First-principles data

Crystal	Space group	Theory	Formation enthalpy [eV per atom]
TiPt₂Cu	Pmmn	r2SCAN meta-GGA	-0.8
Tl₂Cr₃S₆	C2/m	r2SCAN meta-GGA	-0.9
Au₅AlSn₂	C2/m	r2SCAN meta-GGA	-0.1
Sr₂MgPd₄Ga₃	P-4m2	r2SCAN meta-GGA	-0.7
SrNb₂V₂O₁₁	R-3m	r2SCAN meta-GGA	-2.9
TiPd₃In₂	P4/mmm	r2SCAN meta-GGA	-0.6
Ba₂ZnSbTe₅	Cmc2₁	r2SCAN+rVV10	-1.0
Ag₂BiPuSe₄	P2/m	r2SCAN meta-GGA	-0.8
K3Ag2MnCl9	P-3m1	r2SCAN+U+rVV10	-1.5
Rb₂Mg₃SiAs₄	C222	r2SCAN+rVV10	-0.7
MgCd₂WO₆	P2₁/c	r2SCAN meta-GGA	-2.1
SrPtGa4	Cmcm	r2SCAN meta-GGA	-0.6
AmCl₄	P-1	r2SCAN+rVV10	-1.9
K₄Sc₃GaO₈	R-3m	r2SCAN meta-GGA	-2.7
ZrNiRuZn	Pmmm	r2SCAN meta-GGA	-0.4
CsHgInI₄	P2₁/m	r2SCAN+rVV10	-0.8